Calculated properties

We ran DFT (LDA) on InPt6Ge in P4/mmm, No. 123 (remark: doubtful: it includes the strain energy of another functional's geometry) and found that its ΔEf is -0.3 eV/atom.